Calculations on the (010) surface of ZrTiNbN3 (space group Imm2) (4.4 Å film) with PBE yield a mean distance to the nearest neighbour of 2.158 Å, a distance between the film's outermost nuclei of 2.578 Å and a shortest distance between two atoms of 2.151 Å.